DFT results

hafnium tin oxide (Hf3SnO8) (P2, monoclinic) by OFR2 (remark: doubtful: it includes the strain energy of another functional's geometry) → excess enthalpy over a mechanical mixture of Pbcn SnO2 and Pbcn HfO2 9.626 meV/atom